Computed values

r²SCAN+rVV10 shifted to the HSE06 gap gives hexagonal WMo3Te2Se6 (space group P-6m2) a refractive index at long wavelengths of 3.73, an electronic permittivity of 13.9, a refractive index at 589 nm of 4.40, a birefringence at long wavelengths of 0.783, a birefringence at 589 nm of 1.083 and an onset of direct absorption at 1 per μm of 1.39 eV.
r²SCAN shifted to the HSE06 gap predicts that trigonal Cs3NaHg2F8 (space group P-3m1) has a refractive index at long wavelengths of 1.55, an electronic permittivity of 2.41, a refractive index at 589 nm of 1.57, a birefringence at long wavelengths of 0.054, a birefringence at 589 nm of 0.059 and a Abbe number of 45.